Simulation summary

When Ge–H oxidation in GeH₂(SiH₃)–H (SiGe model cluster) by HO₂⁻(aq) (microsolvated by 3 additional waters, 1 mol/L etchant, concerted oxidation) is calculated with LC-ωPBE-D3(BJ)/SMD//B3LYP-D4 (remark: this method missed its lab check; B3LYP-D4 and ωB97M-V disagree, so the saddle may be misplaced; ωB97M-V's barriers for Ge and SiGe are far above those from measured etch rates), the ΔG‡ at 25 °C (maximum rise in G from the reactants or any prior minimum) is 161.0 kJ/mol and the log10 of the pseudo-first-order Eyring rate constant per bond in s⁻¹ at 25 °C and 1 mol/L etchant is -15.4. We ran PBEsol + Boltzmann transport on bcc W(110) surface with one H adatom per surface cell (slab cell with in-plane area A = 114 Å^2) (remark: the same calculation in r2SCAN missed its lab check) and found that its surface diffuseness 1 − p (0 = fully specular) is 0.124, its dρ/d(1/t) per surface in the thick-film limit, averaged over transport directions is 1.67 μΩ cm nm, its excess resistivity × film thickness per surface, thick-film limit, for current flow along [001] is 1.66 μΩ cm nm, its excess resistivity × film thickness per surface, thick-film limit, for current flow along [11̄0] is 1.67 μΩ cm nm, its non-specular (diffuse) scattering cross section per defect is 7.3 Å² and its defect contribution to resistivity times film thickness, relative to the clean surface and normalized to 1 defect/nm² is 0.98 μΩ cm nm. We ran r²SCAN on r²SCAN+rVV10 geometries on a Wulff-shaped particle of brookite (Pbca) TiO2 (with water at a chemical potential of -1.5 eV from a free molecule's energy at 0 K, from bulk and surface energies alone) (remark: the same calculation in r2SCAN+rVV10 missed its lab check; probably wrong, as the bulk phases come out in the wrong order) and found that its equivalent sphere diameter above which it is more stable than the rutile (P42/mnm) phase (at that phase's density) is 5.2 nm. When an ordered alloy with Si on 1 of 8 Al sites in AlN (aluminum nitride) (P6₃mc, no. 186) (B4 parent lattice, cell formula Al₇SiN₈, cell symmetry P3m1, total charge 0, shear plane (101̄0), shear direction [1̄21̄0], all other stresses zero) is calculated with HSE06 on r²SCAN geometries (remark: on a coarse k-mesh that may miss the band edges), the bandgap between the highest occupied and lowest unoccupied states at the maximum of the r2SCAN stress–strain curve (zero if the guest species contributes free carriers) is 0.00 eV. We ran transition-state theory on r²SCAN+rVV10 on the reaction C5H7O2* + H* → Hacac at a full inhibitor layer of acetylacetone (enol) (bound by Hacac + OH* → C5H7O2* + H2O; 3.3 per nm²) on a-HfO₂ with an OH site density of 6.7 sites/nm² (supercell area of 1.19 nm²) (remark: this method missed its lab check on layers' densities and losses; one patch of a glass that a learned potential made) and found that its Arrhenius activation energy in the forward direction at 250 °C is 1.55 eV, its log10(A/s⁻¹) for the forward reaction at 250 °C is 13.5, its log10(kf/s⁻¹) at 250 °C is -1.4, its log10 of the back-reaction rate constant in s⁻¹ at 250 °C is 8.4, its Ea for desorption of the gaseous product (Arrhenius, 250 °C) is 1.52 eV and its log10 of the product desorption prefactor in s⁻¹ (250 °C) is 18.3. We ran scalar-relativistic ωB97M-V on a free pair of neutral sodium and germanium atoms (ΔE = E_pair − ΣE_atom, lowest electronic state identified) (remark: not checked against measurements) and found that its potential energy of interaction with the atoms 1 Å apart is 56.75 eV, its potential energy of interaction with the atoms 1.1 Å apart is 36.61 eV, its potential energy of interaction with the atoms 1.2 Å apart is 24.48 eV, its potential energy of interaction with the atoms 1.3 Å apart is 16.87 eV, its potential energy of interaction with the atoms 1.4 Å apart is 11.89 eV and its potential energy of interaction with the atoms 1.5 Å apart is 8.472 eV. We ran G0W0 from r²SCAN + r²SCAN relaxation energies on As(O) in polar orthorhombic ZrO₂ (substitutional site 4a, first coordination shell 3 × Zr and 1 × O, average site-to-neighbour distance 2.23 Å) (remark: the host's gap may be too narrow; not converged with the cell's size; not checked against measurements) and found that its E(+3/+1) - E_VBM is 2.62 eV. When an intrinsic stacking fault (ISF) on the (111) plane of random zincblende Ga₀.₇₅Al₀.₂₅P (segregation not included) is calculated with HSE06 on r²SCAN geometries (remark: the same calculation in r2SCAN missed its lab check), the stacking-fault energy γSF is 34.1 mJ/m². We ran r²SCAN on r²SCAN+rVV10 geometries on an O atom (bonded to C, and to Si of the surface) of intact adsorbed acetic acid on bare Si(100), with buckled dimers (p(2×2)) (coverage 0.85 per nm²) and found that its ground-state Bader charge of O is -1.34 e, its Bader charge of O with the core hole (hole charge included) is -0.80 e and its adsorbate's uptake of Bader electrons in response to core ionisation (overstates the charge transfer) is 0.38. When the aqueous cleavage of the Si-O bond of Si(CH2SiH3)(OH)2-OSiH3 (a cluster model of a low-k film or a silane's monolayer) by H3PO4 (explicit solvation by 3 further H2O, 1 mol dm⁻³ etchant, by an associative mechanism) is calculated with ωB97M-V/C-PCM//B3LYP-D4 (remark: this method missed its lab check), the ΔG‡ at 25 °C (maximum rise in G from the reactants or any prior minimum) is 88.9 kJ/mol and the log10 of the pseudo-first-order Eyring rate constant per bond in s⁻¹ at 25 °C and 1 mol/L etchant is -2.8. We ran HSE06 on r²SCAN geometries on a Ga atom (bonded to 4 O; 3.61 Å from the defect) at interstitial H (charge -1; as H on metal; nearest metals In at 1.8 Å, In at 2.1 Å, Ga at 3.3 Å, Zn at 3.4 Å and In at 3.6 Å) in amorphous In-Ga-Zn oxide (In:Ga:Zn = 2:2:1) (remark: such values missed their lab check; a learned potential made the glass; usually not the lowest form at this charge; the sign means little, as η is near 1) and found that its ⁷¹Ga quadrupolar coupling constant C_Q is 14.4 MHz. When SrZrO₃ perovskite (pseudomorphic (111) layer, equibiaxial strain -2%, crystal symmetry P21/c) is calculated with r²SCAN+rVV10 (remark: not checked against measurements), the effective coordination number (ECoN) of Zr is 6, the largest Zr displacement magnitude u_max from ideal positions is 0.00 Å and the largest O displacement magnitude u_max from ideal positions is 0.47 Å. We ran rev-vdW-DF2//r²SCAN+rVV10 on the reaction Ru(tmm)(CO)3 → Ru(tmm)(CO)2* + CO (Ru(tmm)(CO)3 = tricarbonyl(trimethylenemethane)ruthenium) at a full inhibitor layer of (dimethylamino)trimethylsilane (bound by SiMe3(NMe2) + H* → SiC3H9* + C2H7N; 2.7 per nm²), less one molecule per cell, on a-Al₂O₃ with an OH site density of 7.2 sites/nm² (supercell area of 1.11 nm²) (remark: not checked against measurements; one patch of a glass that a learned potential made; the slab has a lower form) and found that its ΔE‡ relative to the separated reactants is 1.20 eV, its activation barrier from the adsorbed state is 1.79 eV, its TS energy on the inhibited surface relative to that on the uninhibited surface, each at its best site is 0.32 eV, its ΔE, separated reactants → adsorbed products is 1.18 eV and its reaction energy between isolated reactants and isolated products is 1.19 eV. We ran transition-state theory on HSE06-D3(BJ)//r²SCAN+rVV10 with a ωB97M-V cluster correction on the reaction GeH4(g) → GeH3* + H* (dissociative adsorption) at two bonded surface atoms (bare Ge and bare Ge) on otherwise hydrogen-covered silicon (110) surface (surface supercell of 1.25 nm²) (remark: r2SCAN+rVV10 missed its lab check on barriers) and found that its log k (base 10, s⁻¹) referenced to the adsorbed state, T = 800 °C is 8.0 and its log k (base 10, s⁻¹) referenced to the adsorbed state, T = 1000 °C is 8.7. When wurtzite AlN with O on 6.25% of the anion sites and compensating vacancies on 2.08% of the cation sites (stress-free, Al47N45O3 cell) is calculated with LDA, the longitudinal acoustic velocity along c (open circuit) is 10.74 km s⁻¹. When cyclo[CH₂CH₂CH₂CHCH₂CH₂CHCH]* → cod* + H* on Cu(111) (cod: 1,5-cyclooctadiene) is calculated with r²SCAN+rVV10//rev-vdW-DF2 (remark: the same calculation in rev-vdW-DF2 missed its lab check), the transition-state energy relative to the adsorbed reactant is 0.62 eV. When Ir(Si) in β-Si₃N₄ is calculated with r²SCAN with HSE06 band edges (remark: spin-orbit coupling matters here, and is left out; less sure for a partly filled d or f shell; the host's gap may be too narrow), the E(+1/0) - E_VBM is 1.80 eV, the E_CBM - E(+1/0) is 3.97 eV, the E(0/−1) - E_VBM is 2.92 eV and the E_CBM - E(0/−1) is 2.85 eV. We ran transition-state theory on r²SCAN+rVV10 on MoO2Cl2 adsorbed on a full inhibitor layer of trichloro(propyl)silane (bound by Si(nPr)Cl3 → SiC3H7* + 3 Cl*; 2.0 per nm²) on bare Mo(110) (1.54 nm² cell, gas at 10 Pa) (remark: not checked against measurements; it binds more strongly between the inhibitors; rates may be too high at low temperature; with estimated vibrations) and found that its base-10 logarithm of the equilibrium fractional coverage of the intact adsorbate at 400 °C, without reactions is -8.8. We ran ωB97M-V//ωB97X-D3(BJ) on the gas-phase ion-pair formation e⁻ + HfCl4(NH3) → HfCl3(NH3)⁺ + Cl⁻ + e⁻ (remark: not checked against measurements) and found that its thermodynamic energy threshold E_thr at 0 K is 7.45 eV. When an O atom (bonded to 1 In, 1 Ga and 1 Zn; to 1 In, 1 Ga and 2 Zn without the defect; 2.39 Å from the defect) at an O vacancy (charge 0; the missing O was bonded to 1 In, 1 Ga and 2 Zn; nearest metals Zn at 1.6 Å, In at 1.9 Å, Zn at 2.3 Å, Ga at 2.5 Å and Zn at 3.2 Å) in amorphous In-Ga-Zn oxide (In:Ga:Zn = 1:1:2) is calculated with r²SCAN (remark: not checked against measurements; a learned potential made the glass; it may ionize in a larger cell; includes a lasting rearrangement of the glass; with the core hole its sign may differ), the initial-state chemical shift of the O 1s binding energy from its mean in the defect-free film is -0.38 eV and the O 1s binding energy shift in the initial-state approximation, relative to the same atom without the defect is 0.19 eV. We ran ωB97M-V//ωB97X-D3(BJ) on the gas-phase dissociative electron attachment e⁻ + pyridine → C5H4N⁻ (SMILES [c]1ccncc1) + H (remark: not checked against measurements) and found that its thermodynamic energy threshold E_thr at 0 K is 3.30 eV. We ran RPBE + dilute-defect thermodynamics on Pd₂Si (palladium silicide) (P6̄2m, no. 189) (0.2 at% Pd above stoichiometry) (remark: the same calculation in r2SCAN missed its lab check on diffusion in compounds; a lower path may exist; may depend on the cell's size; the crystal distorts easily, so it may depend on the cell) and found that its effective Ea of diffusion by the divacancy mechanism at 300 °C, basal plane, sum of formation and migration energies is 2.28 eV. We ran r²SCAN+rVV10 on rock-salt GaN co-doped with 8.33 at.% Zn and 8.33 at.% Si (cation basis) (unstressed, disorder represented by a single Ga₄₀Zn₄Si₄N₄₈ quasirandom cell) and found that its volume/cation is 18.46 Å³. We ran r²SCAN on an O atom (bonded to 3 In; 2.94 Å from the defect) at interstitial H (charge -1; as H on metal; nearest metals In at 1.7 Å, In at 2.0 Å, In at 3.0 Å, In at 3.1 Å and In at 3.1 Å) in a-In₂O₃ (remark: such values missed their lab check; a learned potential made the glass; usually not the lowest form at this charge; includes a lasting rearrangement of the glass) and found that its ¹⁷O NMR quadrupolar coupling parameter C_Q is 5.62 MHz and its ηQ is 0.47.